Relaxed structures from a DFT study of the reaction Si-Si + NH3 → Si-NH2 + H-Si of one molecule with one Si-Si bond in amorphous SiOₓ with x = 1.75 (modelled as Si40O70)

They can include metastable forms, forms that only their symmetry keeps from distorting, and reference structures, such as a clean host or a free molecule. Many lattices were held, and may come from another functional. Learned potentials proposed many of the starting structures, and made any amorphous part.

A cell of the film with the gas or its products, at a minimum along the reaction's path (3 H, 1 N, 70 O and 40 Si atoms), relaxed in r2SCAN+rVV10:
114
Lattice="11.7661 0.1182 -0.249 0.117 11.8672 0.2287 -0.248 0.2287 11.9931" pbc="T T T"
O 10.86 8.414 0.231
O 5.742 11.021 0.408
O 3.336 0.536 0.684
Si 9.449 7.876 0.828
O 8.221 1.447 1.044
O 0.248 5.469 1.067
O 4.887 8.231 1.095
O 4.555 4.397 1.226
Si 4.851 11.829 1.506
O 9.768 6.559 1.732
O 8.739 9.055 1.669
O 5.719 1.109 1.869
Si 11.201 5.878 2.179
Si 7.295 0.9 2.275
O 6.759 3.889 2.548
Si 5.45 4.82 2.48
O 5.974 6.348 2.458
Si 5.354 7.847 2.61
O 4.479 10.831 2.717
O 7.69 11.194 2.771
O 11.091 4.436 2.921
Si 7.964 9.614 2.975
O 6.571 8.8 3.146
O 2.082 7.283 3.54
O 11.51 8.859 3.517
O 7.582 1.719 3.642
O 4.551 4.614 3.811
O 10.393 1.986 3.89
Si 7.47 3.322 3.886
Si 0.48 7.261 3.866
Si 10.416 3.601 4.142
O 8.865 4.055 4.109
Si 3.503 7.857 4.101
O 8.961 9.396 4.242
Si 4.032 10.765 4.256
O 2.98 0.141 4.443
O 10.812 11.248 4.427
O 3.181 9.413 4.464
Si 10.534 9.665 4.556
Si 10.882 0.818 4.905
O 6.616 3.726 5.201
O 5.334 10.664 5.225
O 0.675 1.082 5.335
Si 5.053 4.162 5.3
O 0.246 6.83 5.439
O 3.959 7.092 5.459
O 4.273 2.786 5.63
Si 2.125 0.56 5.773
O 10.894 9.143 6.066
O 10.127 0.789 6.345
Si 11.114 4.093 6.308
O 0.901 4.441 6.588
Si 4.377 5.999 6.588
Si 0.256 7.885 6.679
O 1.743 8.53 6.664
Si 3.304 2.234 6.824
O 10.096 5.266 6.799
O 6.584 8.948 6.834
Si 5.522 10.171 6.757
O 1.996 11.131 6.943
O 7.922 6.616 7.203
O 10.995 2.887 7.38
O 4.113 9.647 7.381
Si 2.176 4.145 7.535
O 3.104 5.487 7.459
Si 2.496 9.701 7.476
O 5.366 6.731 7.64
H 8.301 11.299 7.615
O 6.076 11.464 7.561
Si 6.737 7.585 7.717
Si 10.102 1.557 7.827
Si 8.973 5.593 7.909
O 4.235 1.544 7.979
O 6.826 1.998 8.1
O -0.031 7.267 8.129
H 9.768 10.72 8.052
Si 5.668 0.886 8.286
O 8.247 4.236 8.439
N 9 11.321 8.356
Si 8.202 2.622 8.738
O 11.051 0.975 9.05
O 1.67 3.913 9.046
O 1.988 9.526 8.988
O 9.669 6.397 9.146
O 7.071 8.02 9.227
H 8.588 10.865 9.173
Si 11.098 7.147 9.36
O 5.622 0.332 9.796
O 10.95 10.467 10.321
O 2.367 1.729 10.364
O 8.114 2.403 10.375
Si 2.209 3.321 10.435
O 0.274 6.015 10.455
Si 2.448 9.485 10.526
O 3.765 8.582 10.632
Si 11.098 12.047 10.688
O 3.645 4.025 10.771
Si 7.013 8.512 10.761
Si 11.359 8.978 10.819
O 7.265 10.132 10.768
O 2.83 10.986 10.959
Si 6.599 11.549 11.233
Si 2.158 0.484 11.369
O 9.708 0.587 11.367
O 4.906 6.349 11.363
O 1.205 8.893 11.385
Si 8.208 1.201 11.488
O 0.558 0.321 11.6
O 1.131 3.789 11.567
O 8.205 7.767 11.585
Si 4.937 7.97 11.559
Si 3.824 5.247 11.82
Si 0.912 5.394 11.795
O 2.4 6.008 12.016

A cell of the film after the reaction (3 H, 1 N, 70 O and 40 Si atoms), relaxed in r2SCAN+rVV10:
114
Lattice="11.7661 0.1182 -0.249 0.117 11.8672 0.2287 -0.248 0.2287 11.9931" pbc="T T T"
O 10.87 8.298 0.211
O 5.72 10.959 0.333
O 3.291 0.403 0.813
Si 9.479 7.817 0.895
O 0.202 5.402 1.063
O 4.813 8.165 1.146
O 8.274 1.239 1.17
O 4.341 4.39 1.304
Si 4.865 11.701 1.497
O 8.854 9.06 1.718
O 9.804 6.525 1.836
O 5.724 0.983 1.873
Si 11.24 5.812 2.219
Si 7.272 0.755 2.358
O 6.586 3.729 2.521
Si 5.318 4.722 2.524
O 5.901 6.225 2.48
Si 5.359 7.752 2.626
O 4.649 10.619 2.679
O 7.639 11.063 2.903
O 11.183 4.378 2.986
Si 8.006 9.498 3.027
O 6.662 8.604 3.106
O 2.13 7.295 3.526
O 11.528 8.751 3.482
O 7.507 1.622 3.709
Si 7.41 3.241 3.823
O 8.854 3.904 3.814
O 4.495 4.531 3.908
Si 0.542 7.189 3.878
O 10.552 1.915 3.991
Si 10.389 3.535 4.124
Si 3.539 7.851 4.122
Si 4.332 10.623 4.249
O 10.807 11.158 4.236
O 8.995 9.268 4.298
O 3.602 0.158 4.495
O 1.115 0.739 4.485
O 3.274 9.422 4.5
Si 10.575 9.584 4.516
Si 11.325 0.64 4.616
O 6.691 3.784 5.176
O 5.635 10.339 5.175
Si 5.117 4.165 5.381
Si 2.363 0.5 5.493
O 0.357 6.785 5.469
O 3.942 7.059 5.472
O 4.433 2.776 5.823
O 11.011 9.14 6.026
O 11.315 0.51 6.233
Si 10.818 3.969 6.351
Si 4.309 5.982 6.622
Si 0.341 7.872 6.686
O 1.834 8.5 6.723
O 2.125 11.112 6.686
Si 3.27 2.185 6.799
O 0.626 4.21 6.765
Si 5.642 10.207 6.793
H 8.245 0.481 6.927
O 9.849 5.112 6.959
O 10.406 2.639 7.195
O 7.764 6.612 7.224
O 6.67 9.021 7.158
O 2.95 5.401 7.331
O 4.199 9.724 7.367
Si 2.58 9.757 7.411
O 6.074 11.657 7.387
Si 10.472 1.05 7.513
Si 2.05 4.042 7.515
N 8.963 0.26 7.611
O 5.201 6.791 7.715
Si 6.623 7.562 7.862
O 4.084 1.455 8.033
Si 8.773 5.639 8.037
H 9.116 11.116 7.954
O -0.03 7.241 8.115
Si 5.594 0.919 8.287
O 6.633 2.176 8.294
O 7.891 4.481 8.773
O 11.235 0.816 8.939
H 9.127 2.375 8.933
O 2.064 9.71 8.934
O 1.684 3.793 9.061
O 9.58 6.514 9.14
Si 7.815 2.904 9.174
Si 11.05 7.173 9.334
O 6.988 7.774 9.407
O 5.754 12.037 9.935
O 0.156 5.982 10.438
O 10.772 10.49 10.438
O 2.385 1.69 10.504
Si 2.204 3.274 10.482
Si 2.437 9.508 10.485
O 3.722 8.56 10.641
Si 11.057 12.079 10.657
O 7.591 2.581 10.768
O 3.62 4.012 10.81
Si 11.288 8.991 10.794
O 7.295 10.032 10.792
Si 6.986 8.428 10.879
O 9.643 0.879 11.133
O 2.806 10.961 11.051
Si 6.613 11.459 11.183
O 1.144 8.917 11.262
O 4.848 6.32 11.428
Si 2.112 0.435 11.476
O 0.49 0.31 11.63
Si 8.098 1.22 11.551
O 1.085 3.771 11.558
Si 4.876 7.947 11.604
O 8.152 7.68 11.735
Si 0.836 5.373 11.762
Si 3.737 5.244 11.856
O 2.313 6.023 11.949

A cell of the film with the gas or its products, at a minimum along the reaction's path (3 H, 1 N, 70 O and 40 Si atoms), relaxed in r2SCAN+rVV10:
114
Lattice="11.7108 -0.0934 -0.024 -0.0935 11.9076 -0.0671 -0.0239 -0.0672 11.7924" pbc="T T T"
Si 10.549 4.722 -0.019
O 1.163 8.415 0.029
O 2.141 5.914 0.243
Si 7.883 6.021 0.165
O 11.23 6.191 0.185
O 0.186 1.265 0.406
O 4.132 4.185 0.393
O 8.997 4.867 0.415
Si 8.349 0.282 0.506
Si 5.742 3.994 0.505
O 6.437 5.449 0.579
O 10.563 9.952 0.742
O 6.849 11.458 0.841
O 11.303 3.672 0.921
Si 6.271 9.934 0.88
O 8.242 7.319 1.038
Si 0.314 2.444 1.504
O 4.79 9.896 1.554
O 1.902 2.675 1.717
O 8.952 0.999 1.828
O 5.974 3.248 1.932
Si 7.717 8.488 2.023
Si 10.464 9.821 2.362
O 2.643 8.64 2.614
O 9.021 9.172 2.71
O 11.231 1.886 2.822
Si 3.827 9.746 2.834
O -0.032 8.983 2.864
Si 2.795 3.069 3.026
Si 9.978 0.88 3.084
O 3.099 11.174 3.096
O 10.5 11.278 3.078
Si 5.064 3.611 3.245
O 6.818 7.835 3.198
O 2.078 4.435 3.517
O 5.125 5.218 3.548
Si 1.31 8.404 3.541
O 1.072 6.835 3.886
O 2.604 1.784 4.02
O 4.77 9.309 4.09
Si 3.264 0.357 4.363
O 9.159 1.29 4.416
Si 5.896 8.184 4.487
O 5.656 2.917 4.587
Si 1.874 5.61 4.588
O 4.837 0.482 4.709
Si 4.882 6.126 4.89
O 1.585 9.22 4.894
O 3.272 6.23 5.127
Si 5.798 1.558 5.472
O 2.318 11.707 5.547
Si 8.075 0.98 5.604
O 6.903 8.799 5.619
O 8.051 11.251 5.691
O 1.109 4.859 5.801
Si 1.981 10.224 6.066
O 5.512 5.366 6.158
Si 7.194 10.136 6.484
O 3.291 9.616 6.814
O 5.745 10.777 6.812
O 8.53 1.767 6.94
O 5.162 1.752 6.981
O 0.725 10.347 7.069
Si 0.914 4.523 7.37
O 7.168 3.814 7.474
Si 6.272 5.129 7.545
O 0.848 7.749 7.52
O 11.075 4.04 7.584
Si 4.461 10.308 7.675
O 1.701 3.204 7.949
O 7.147 6.467 7.861
O 7.972 9.842 7.867
Si 0.33 9.178 8.107
Si 8.329 2.821 8.23
H 10.728 1.634 8.339
O 10.456 9.096 8.259
O 3.885 11.673 8.322
Si 4.74 1.2 8.449
Si 1.487 6.512 8.366
O 3.111 6.664 8.468
O 9.651 5.962 8.567
Si 9.964 4.369 8.719
O 5.164 4.983 8.727
O 4.996 9.245 8.748
Si 8.951 9.006 8.844
H 9.635 0.56 8.889
Si 8.314 6.813 8.931
N 9.913 1.539 8.95
O 3.713 2.194 9.189
O 6.02 1.03 9.427
Si 2.157 2.545 9.364
Si 4.143 5.945 9.524
O 1.143 9.468 9.461
O 1.288 1.23 9.796
H 10.212 1.708 9.909
O 0.876 6.616 9.864
Si 7.093 2.08 10.084
O 10.602 4.14 10.229
O 4.944 7.142 10.283
Si 4.82 8.749 10.266
O 8.97 9.649 10.339
O 7.829 6.33 10.397
O 10.944 11.346 10.382
O 2.028 3.638 10.563
O 3.392 9.229 10.829
Si 1.819 9.523 10.917
Si 0.682 0.289 10.981
O 6.271 3.14 11.013
O 8.063 1.306 11.138
O 6.02 9.356 11.146
Si 3.022 4.783 11.182
Si 9.78 10.657 11.32
O 1.61 11.047 11.447
Si 0.91 6.782 11.47

A cell of the film after the reaction (3 H, 1 N, 70 O and 40 Si atoms), relaxed in r2SCAN+rVV10:
114
Lattice="11.7108 -0.0934 -0.024 -0.0935 11.9076 -0.0671 -0.0239 -0.0672 11.7924" pbc="T T T"
O 11.179 6.165 0.036
Si 7.906 5.861 0.116
O 2.065 5.953 0.226
O 9.035 4.709 0.269
O 6.457 5.211 0.312
O 0.274 1.314 0.36
Si 8.341 0.234 0.557
Si 5.594 3.874 0.571
O 4.034 4.346 0.666
O 10.627 10.083 0.66
O 11.39 3.692 0.942
Si 6.367 9.787 0.894
O 7.006 11.268 1.086
O 8.228 7.005 1.193
Si 0.424 2.45 1.485
O 4.889 9.72 1.559
O 9.216 0.875 1.741
O 2.007 2.699 1.693
O 6.029 3.29 2.022
Si 7.798 8.32 2.017
Si 10.566 9.774 2.257
O 2.741 8.569 2.596
O 9.141 9.064 2.559
O 0.073 8.909 2.707
O 11.399 1.82 2.812
Si 3.922 9.665 2.836
Si 10.173 0.774 3.024
Si 2.898 3.081 3.01
O 3.216 11.115 3.044
O 10.66 11.166 3.091
Si 5.141 3.642 3.332
O 6.934 7.821 3.29
O 2.185 4.456 3.485
Si 1.382 8.382 3.484
O 5.225 5.243 3.651
O 2.708 1.75 3.948
O 1.138 6.83 3.881
O 4.841 9.261 4.125
Si 3.385 0.331 4.282
O 9.238 1.17 4.264
O 4.971 0.473 4.584
O 5.777 2.937 4.644
Si 1.966 5.618 4.563
Si 5.991 8.172 4.555
O 1.633 9.254 4.81
Si 4.956 6.125 4.998
O 3.339 6.255 5.158
Si 5.887 1.523 5.429
Si 8.198 0.968 5.479
O 2.46 11.703 5.489
O 1.197 4.836 5.743
O 7.001 8.814 5.667
O 8.16 11.28 5.775
Si 2.059 10.233 5.998
O 5.512 5.306 6.278
Si 7.267 10.159 6.52
O 8.842 1.963 6.597
O 3.35 9.624 6.782
O 5.804 10.785 6.806
O 5.175 1.687 6.893
O 0.789 10.364 6.982
Si 1.032 4.563 7.319
O 0.998 7.774 7.446
O 11.183 4.112 7.508
O 7.129 3.654 7.582
Si 6.303 5.053 7.644
Si 4.514 10.309 7.663
Si 8.523 2.858 7.905
O 1.789 3.268 7.94
O 7.293 6.316 7.87
O 8.014 9.86 7.916
Si 0.397 9.185 8.008
O 10.515 9.04 8.109
Si 1.601 6.538 8.321
Si 4.792 1.22 8.401
O 3.977 11.667 8.35
O 3.216 6.65 8.538
Si 10.122 4.325 8.69
O 9.742 5.899 8.69
O 5.03 9.221 8.725
H 8.409 0.644 8.801
Si 9.047 8.972 8.788
O 5.261 4.982 8.877
Si 8.407 6.783 8.956
O 3.755 2.21 9.103
N 8.522 1.595 9.155
O 6.129 1.189 9.287
Si 2.221 2.582 9.344
O 1.144 9.495 9.389
Si 4.218 5.957 9.647
O 1.33 1.278 9.732
H 9.396 1.626 9.686
O 0.894 6.629 9.778
H 7.485 3.509 10.049
O 10.714 3.967 10.181
Si 6.962 2.146 10.344
Si 4.845 8.798 10.267
O 9.126 9.576 10.29
O 10.89 11.517 10.28
O 7.896 6.46 10.446
O 4.992 7.194 10.368
O 2.131 3.642 10.579
O 3.394 9.275 10.79
Si 1.811 9.552 10.849
Si 0.679 0.356 10.896
O 6.057 9.457 11.105
O 5.648 2.718 11.211
Si 9.793 10.723 11.221
Si 3.029 4.818 11.283
Si 0.866 6.804 11.383
O 1.563 11.07 11.358
O 7.731 1.414 11.566
Si 10.583 4.57 11.707
O 1.106 8.37 11.731

A cell of the film with the gas or its products, at a minimum along the reaction's path (3 H, 1 N, 70 O and 40 Si atoms), relaxed in r2SCAN+rVV10:
114
Lattice="11.7108 -0.0934 -0.024 -0.0935 11.9076 -0.0671 -0.0239 -0.0672 11.7924" pbc="T T T"
Si 10.668 4.767 0.044
Si 7.973 6.052 0.196
O 11.323 6.252 0.242
O 1.288 8.5 0.213
O 2.222 5.95 0.338
O 4.207 4.212 0.433
O 9.094 4.899 0.404
O 0.21 1.355 0.517
Si 8.404 0.282 0.629
Si 5.816 4.023 0.554
O 6.525 5.472 0.598
O 10.687 10.041 0.819
Si 6.344 9.943 0.962
O 6.902 11.476 0.999
O 11.377 3.769 1.073
O 8.329 7.322 1.111
Si 0.37 2.516 1.613
O 4.861 9.816 1.625
O 1.961 2.742 1.815
O 9.009 1.009 1.953
O 6.062 3.304 1.993
Si 7.807 8.5 2.087
Si 10.562 9.863 2.432
O 9.109 9.216 2.743
O 2.723 8.631 2.773
O 11.282 1.938 2.934
O 0.043 8.994 2.943
Si 3.926 9.72 2.929
Si 2.903 3.118 3.095
Si 10.041 0.9 3.204
O 3.252 11.175 3.167
O 10.59 11.308 3.186
Si 5.172 3.652 3.322
O 6.936 7.855 3.291
O 2.156 4.436 3.67
O 5.226 5.253 3.652
Si 1.366 8.421 3.67
O 2.793 1.782 4.027
O 1.135 6.856 4.04
O 4.886 9.325 4.182
Si 3.434 0.367 4.415
O 9.253 1.31 4.564
O 5.786 2.925 4.643
Si 6.011 8.204 4.579
Si 1.934 5.618 4.739
O 4.994 0.49 4.818
H 0.224 2.356 4.839
Si 4.956 6.162 4.987
O 1.587 9.288 5.002
O 3.348 6.246 5.233
Si 5.93 1.595 5.578
O 2.432 11.759 5.584
O 7.007 8.83 5.711
Si 8.222 0.992 5.8
N 0.469 2.248 5.814
O 8.183 11.267 5.863
H 0.976 1.385 5.975
O 1.156 4.904 5.958
Si 2.075 10.288 6.143
O 5.59 5.405 6.258
Si 7.291 10.146 6.612
Si 0.736 3.559 6.809
O 3.403 9.658 6.833
O 5.848 10.817 6.904
O 5.263 1.819 7.073
O 8.678 1.726 7.201
O 0.883 10.5 7.205
O 7.252 3.897 7.566
O 11.137 3.914 7.617
Si 6.367 5.238 7.638
O 0.984 7.915 7.626
Si 4.541 10.357 7.732
O 7.312 6.531 7.892
O 1.792 3.09 7.964
O 8 9.798 8.012
H 1.127 5.42 8.088
Si 0.422 9.329 8.214
Si 8.315 2.893 8.321
O 10.54 9.222 8.257
O 3.937 11.727 8.346
Si 4.804 1.243 8.527
Si 1.592 6.696 8.5
O 3.22 6.733 8.521
O 9.756 5.849 8.651
Si 10.144 4.268 8.815
O 5.034 9.296 8.822
O 5.307 5.116 8.856
Si 9.084 9.022 8.925
Si 8.489 6.81 8.983
O 3.802 2.242 9.289
Si 2.226 2.573 9.424
O 6.081 1.018 9.506
Si 4.22 6.039 9.62
O 1.122 9.589 9.632
O 1.374 1.279 9.92
O 1.027 6.846 10.001
Si 7.155 2.044 10.185
O 10.796 4.124 10.317
O 7.91 6.397 10.437
O 4.956 7.248 10.424
Si 4.858 8.856 10.356
O 9.116 9.615 10.44
O 10.942 11.488 10.457
O 2.101 3.722 10.572
O 3.437 9.387 10.896
Si 0.692 0.383 11.082
O 6.348 3.141 11.078
Si 1.858 9.631 11.062
O 8.115 1.29 11.244
Si 3.092 4.837 11.238
O 6.086 9.464 11.2
Si 9.85 10.703 11.398
Si 1.02 6.879 11.604
O 1.603 11.14 11.6

A cell of the film after the reaction (3 H, 1 N, 70 O and 40 Si atoms), relaxed in r2SCAN+rVV10:
114
Lattice="11.7108 -0.0934 -0.024 -0.0935 11.9076 -0.0671 -0.0239 -0.0672 11.7924" pbc="T T T"
O 11.425 6.242 0.045
O 9.142 4.96 0.171
Si 7.987 6.095 0.153
O 1.357 8.495 0.321
O 2.297 5.9 0.447
O 0.252 1.386 0.539
O 4.268 4.177 0.453
Si 8.376 0.204 0.599
Si 5.874 4.012 0.585
O 6.583 5.461 0.626
O 10.721 10.026 0.805
Si 6.307 9.847 0.928
O 6.866 11.384 0.925
O 11.339 3.803 1.02
O 8.402 7.293 1.143
Si 0.348 2.576 1.607
O 4.829 9.749 1.61
O 8.966 0.946 1.927
O 1.918 2.868 1.861
O 6.086 3.303 2.035
Si 7.827 8.479 2.083
Si 10.572 9.881 2.42
O 9.097 9.274 2.711
O 11.222 1.992 2.904
O 2.72 8.619 2.859
O 0.029 8.997 2.958
Si 3.94 9.691 2.951
Si 2.884 3.162 3.141
Si 10.02 0.909 3.168
O 3.277 11.151 3.184
O 10.616 11.336 3.157
Si 5.167 3.672 3.339
O 7 7.835 3.317
O 5.248 5.271 3.664
Si 1.339 8.438 3.721
O 2.148 4.433 3.827
O 2.795 1.766 3.979
O 1.107 6.873 4.101
O 4.947 9.317 4.171
Si 3.426 0.364 4.413
O 9.241 1.326 4.532
Si 6.064 8.197 4.592
O 5.757 2.934 4.663
O 4.976 0.492 4.848
H 0.219 2.469 4.85
Si 1.962 5.686 4.819
Si 4.985 6.18 5
O 1.505 9.322 5.052
O 3.384 6.361 5.196
Si 5.922 1.602 5.586
O 2.391 11.787 5.574
O 7.039 8.829 5.736
Si 8.218 0.99 5.769
N 0.569 2.383 5.796
O 8.197 11.265 5.806
H 1.114 1.54 5.92
O 1.252 5.062 6.134
Si 2.071 10.316 6.163
O 5.541 5.371 6.279
Si 7.321 10.166 6.601
Si 0.717 3.67 6.844
O 3.448 9.691 6.757
O 5.885 10.853 6.898
O 5.273 1.843 7.085
O 8.682 1.684 7.188
O 0.961 10.512 7.313
O 7.283 3.871 7.512
O 11.003 3.992 7.468
Si 6.364 5.187 7.63
O 1.098 7.929 7.689
Si 4.561 10.386 7.692
O 7.282 6.503 7.868
O 8.043 9.854 8.002
O 1.65 3.198 8.089
O 10.556 9.147 8.159
Si 8.302 2.848 8.303
O 3.154 6.264 8.283
Si 0.441 9.31 8.255
O 3.924 11.741 8.305
H 0.663 5.53 8.352
Si 4.768 1.266 8.521
Si 1.579 6.616 8.505
Si 10.11 4.236 8.779
O 9.665 5.809 8.781
O 5.036 9.315 8.781
O 5.365 5.008 8.892
Si 9.11 9.009 8.872
Si 8.42 6.83 8.984
O 3.74 2.271 9.235
O 6.012 1.036 9.537
Si 2.172 2.583 9.476
Si 4.153 5.876 9.534
O 0.945 9.564 9.753
O 1.369 1.249 9.926
O 1.495 6.96 10.077
Si 7.145 2.013 10.183
O 10.895 4.04 10.213
O 4.746 7.208 10.249
Si 4.785 8.812 10.286
O 7.768 6.57 10.445
O 9.192 9.569 10.398
O 10.922 11.531 10.484
O 2.089 3.655 10.699
O 3.394 9.429 10.812
Si 0.687 0.386 11.111
O 6.422 3.128 11.121
Si 1.824 9.625 11.103
O 8.105 1.204 11.201
O 6.03 9.296 11.19
Si 3.117 4.782 11.291
Si 9.861 10.669 11.386
Si 1.173 6.879 11.644
O 1.587 11.139 11.637
Si 10.703 4.705 11.695

A cell of the film with the gas or its products, at a minimum along the reaction's path (3 H, 1 N, 70 O and 40 Si atoms), relaxed in r2SCAN+rVV10:
114
Lattice="11.7108 -0.0934 -0.024 -0.0935 11.9076 -0.0671 -0.0239 -0.0672 11.7924" pbc="T T T"
Si 10.553 4.727 0.031
H 9.505 8.16 -0.016
O 1.265 8.365 0.075
Si 7.822 6.046 0.165
O 11.333 6.153 0.248
H 11.09 8.567 0.164
O 2.245 5.855 0.273
O 0.199 1.298 0.383
O 4.163 4.063 0.351
O 9.008 4.98 0.446
Si 8.348 0.183 0.518
Si 5.768 3.945 0.549
O 6.414 5.43 0.621
O 6.73 11.54 0.788
Si 6.159 10.024 0.855
O 11.235 3.654 0.99
O 8.154 7.413 0.964
O 10.698 10.539 1.042
Si 0.262 2.41 1.529
O 4.656 9.984 1.496
O 1.843 2.671 1.789
O 8.888 0.869 1.908
O 5.955 3.246 2.005
Si 7.624 8.587 1.974
Si 10.407 10.029 2.534
O 2.505 8.759 2.606
O 8.959 9.267 2.588
O 11.173 1.831 2.833
Si 3.718 9.837 2.799
O 11.549 8.964 2.971
Si 2.732 3.096 3.083
O 6.727 7.835 3.086
O 3.053 11.278 3.136
Si 9.878 0.914 3.199
Si 5.007 3.631 3.285
O 2.033 4.489 3.531
O 5.056 5.248 3.541
O 10.32 11.323 3.511
Si 1.219 8.475 3.588
O 1.018 6.89 3.904
O 4.684 9.345 4.013
O 2.557 1.85 4.132
Si 3.231 0.419 4.44
Si 5.811 8.219 4.373
O 9.069 1.523 4.479
Si 1.815 5.658 4.606
O 5.579 2.994 4.668
O 4.808 0.556 4.784
Si 4.817 6.179 4.863
O 1.565 9.247 4.947
O 3.216 6.277 5.141
O 6.865 8.874 5.417
Si 5.76 1.639 5.553
O 7.971 11.357 5.58
O 2.309 11.725 5.621
Si 8.048 1.088 5.68
O 1.065 4.891 5.821
O 5.481 5.459 6.14
Si 1.962 10.24 6.128
Si 7.155 10.178 6.315
O 5.718 10.776 6.757
O 3.273 9.612 6.859
O 8.552 1.716 7.121
O 5.157 1.795 7.08
O 0.705 10.337 7.132
O 7.163 3.904 7.418
Si 0.894 4.512 7.387
Si 6.242 5.219 7.517
O 11.05 4.056 7.614
O 0.824 7.728 7.555
O 8.004 9.748 7.584
Si 4.483 10.293 7.675
O 7.116 6.541 7.853
O 1.692 3.197 7.954
Si 0.288 9.155 8.142
Si 8.196 2.9 8.222
O 10.421 9.024 8.329
Si 1.482 6.491 8.385
O 3.924 11.643 8.366
Si 4.731 1.19 8.529
O 3.108 6.635 8.469
O 9.57 5.931 8.619
O 5.176 4.981 8.714
O 5.064 9.208 8.709
Si 9.96 4.344 8.768
Si 8.855 9.122 8.776
Si 8.274 6.87 8.946
O 3.672 2.162 9.247
Si 2.102 2.502 9.372
O 6.009 1.02 9.51
Si 4.137 5.915 9.526
O 1.055 9.391 9.529
O 1.243 1.188 9.78
O 0.914 6.582 9.908
Si 7.14 2.011 10.147
O 8.695 10.051 10.079
Si 4.824 8.732 10.227
O 10.582 4.158 10.276
O 4.917 7.123 10.288
O 7.752 6.351 10.397
O 10.907 11.294 10.396
H 10.469 8.216 10.45
O 1.991 3.61 10.569
O 3.388 9.246 10.731
Si 1.83 9.523 10.923
Si 0.616 0.265 10.978
O 8.159 1.253 11.145
O 6.393 3.116 11.089
Si 3.055 4.696 11.169
O 5.978 9.346 11.152
Si 9.777 10.511 11.331
N 10.251 8.635 11.358
O 1.594 11.037 11.439
Si 1.021 6.718 11.511

A cell of the film with the gas or its products, at a minimum along the reaction's path (3 H, 1 N, 70 O and 40 Si atoms), relaxed in r2SCAN+rVV10:
114
Lattice="11.7108 -0.0934 -0.024 -0.0935 11.9076 -0.0671 -0.0239 -0.0672 11.7924" pbc="T T T"
Si 10.538 4.711 0.058
Si 7.809 6.008 0.142
O 1.187 8.403 0.122
O 2.24 5.924 0.365
O 11.34 6.105 0.359
O 0.207 1.211 0.546
O 4.115 4.129 0.481
O 8.994 4.951 0.477
Si 8.294 0.41 0.614
Si 5.723 3.968 0.58
O 6.406 5.431 0.663
O 10.476 10.035 0.68
O 8.14 7.407 0.879
Si 6.204 10.034 0.871
O 6.785 11.558 0.885
O 11.21 3.584 0.958
Si 0.283 2.419 1.601
O 4.725 9.963 1.552
O 1.859 2.718 1.815
O 8.845 1.107 1.974
O 5.972 3.213 1.997
Si 7.649 8.535 1.95
Si 10.406 9.865 2.307
O 8.984 9.158 2.631
O 2.601 8.706 2.662
O -0.07 9.042 2.806
O 11.198 1.891 2.928
Si 3.801 9.796 2.861
Si 2.777 3.103 3.109
O 6.775 7.834 3.116
O 10.399 11.294 3.074
Si 9.922 0.914 3.186
O 3.099 11.228 3.162
Si 5.068 3.593 3.316
O 2.071 4.479 3.593
O 5.119 5.207 3.581
Si 1.245 8.467 3.551
O 1.011 6.89 3.895
O 2.598 1.824 4.113
O 4.777 9.327 4.077
Si 3.257 0.394 4.444
Si 5.911 8.2 4.448
O 9.18 1.296 4.577
Si 1.841 5.689 4.619
O 5.697 2.908 4.65
O 4.829 0.506 4.809
Si 4.849 6.167 4.879
O 1.462 9.281 4.918
O 3.244 6.357 5.08
O 6.946 8.809 5.543
Si 5.825 1.558 5.56
O 2.292 11.732 5.606
Si 8.113 0.945 5.771
O 8.098 11.229 5.823
O 1.11 4.959 5.869
Si 1.95 10.24 6.1
O 5.369 5.368 6.18
Si 7.223 10.066 6.542
O 3.289 9.605 6.769
O 5.756 10.727 6.801
O 5.205 1.771 7.076
O 8.551 1.703 7.17
O 0.757 10.362 7.166
O 7.127 3.9 7.446
Si 0.901 4.556 7.426
Si 6.168 5.189 7.543
O 11.066 4.042 7.627
O 0.791 7.75 7.64
Si 4.461 10.282 7.646
O 7.022 6.534 7.823
O 7.898 9.661 7.916
O 1.721 3.253 7.99
Si 8.167 2.9 8.239
Si 0.24 9.203 8.151
O 10.363 9.172 8.179
O 3.893 11.646 8.315
Si 4.725 1.175 8.512
O 9.489 5.882 8.512
Si 1.469 6.52 8.464
O 3.094 6.679 8.557
O 4.948 9.203 8.725
Si 9.942 4.329 8.752
O 5.132 4.993 8.774
Si 8.194 6.813 8.914
Si 8.954 8.974 9.004
O 3.688 2.168 9.235
Si 2.142 2.576 9.408
O 5.986 1.004 9.524
Si 4.143 5.968 9.604
O 0.939 9.432 9.585
O 1.265 1.292 9.876
O 0.912 6.567 9.995
Si 7.038 2.085 10.146
H 10.552 7.077 10.103
O 10.561 4.229 10.274
O 7.716 6.172 10.346
O 4.942 7.179 10.348
Si 4.778 8.786 10.261
O 8.747 10.008 10.282
O 10.857 11.51 10.385
N 10.169 7.943 10.477
O 2.037 3.682 10.603
H 10.961 8.507 10.778
O 3.323 9.246 10.776
Si 0.628 0.338 11.023
O 6.221 3.177 11.038
Si 1.762 9.532 10.959
O 5.935 9.476 11.135
O 8.044 1.436 11.233
Si 3.056 4.778 11.258
H 9.652 7.74 11.333
Si 9.672 10.851 11.309
O 1.541 11.055 11.459
Si 0.985 6.749 11.606
